Calculated properties

W2CoB2 (space group Immm)
functional: PBEsol+DMFT at 600 K with a fixed double counting, paramagnetic
DMFT bandgap Eg in the PM phase: 0.0 eV
effective mass enhancement from dynamical mean-field theory: 1.17
γ per formula unit (DMFT): 6.5 mJ/(mol K²)
maximum root-mean-square z component of the instantaneous local moment in DMFT: 1.42 μ_B
largest screened local moment along one axis from paramagnetic DMFT: 0.10 μ_B